Calculated properties

Formula & Functional & Remark & Valence band offset [eV] & Conduction-band discontinuity ΔE$_{C}$ [eV] \\
\hline
AlGaAs$_{2}$ grown cation-first on GaAs that is strained by −1% & r2SCAN & positive if it keeps its carrier in the second material & 0.253 & 0.203 \\
InP/Ge heterojunction with cation–Ge interface bonds and +1% strain in the Ge & HSE06 with PBE spin-orbit shift and PBE potential alignment & positive if it keeps its carrier in the second material & 1.05 & -0.0841 \\